| formula | space group | method | remark | sizes of the largest moments within atomic spheres (Ce) [μB] |
|---|---|---|---|---|
| Ce3Pr2NdN6 | C2/m | HSE06 | 4f moments left out | 0.76 |